Computed values

With r²SCAN+SOC, we obtain for Ca₅SnBr₁₂ (C2/m) a magnitude of the valence-band spin splitting of 0.00 meV, a valence-band spin-splitting constant of 0.00 eV Å, a SOC-induced conduction-band spin splitting of 0.00 meV and a spin-splitting parameter α of the conduction band of 0.00 eV Å.
With r²SCAN+SOC, we obtain for CsRb₂VO₄ (Pmn2₁) a magnitude of the valence-band spin splitting of 0.00 meV and a SOC-induced conduction-band spin splitting of 0.00 meV.